Crystal & Case & Method & Remark & Result \\
\hline
dimer-reconstructed Si$_{0.5}$Ge$_{0.5}$(100) bearing OH on Si and H on Ge in all dimers, in an alternating left-right pattern along the row & surface Si atom (bonded to O and Ge, and to 2 F of the adsorbate; 0.4 Å below the adsorbate-free surface's top heavy atom) beside reacted F2 (split into 2 × F (on Si)), adsorbate coverage of 0.82 per nm² & HSE06 ΔSCF on r2SCAN+rVV10 geometries & one random arrangement of the alloy; other products may be lower & Si 2p3/2 core-level binding energy (CLBE, from the surface's pre-adsorption vacuum level, aligned to one measured peak) 106.65 eV; XPS chemical shift of Si 2p3/2 from the substrate component 2.92 eV \\
OH-terminated bixbyite In$_2$O$_3$(111) with a bridging OH density of 3.4 nm⁻² & Si atom (in C3H9Si; bonded to 3 C, and to O of the surface) of reacted SiMe3Cl (split into C3H9Si (on O) and Cl (on In)), adsorbate coverage of 0.56 per nm² & r2SCAN ΔSCF on r2SCAN+rVV10 geometries & its lab check passed, but had no case like this; other products may be lower & Si 2p3/2 core-level binding energy (CLBE, from the surface's pre-adsorption vacuum level, aligned to one measured peak) 104.26 eV \\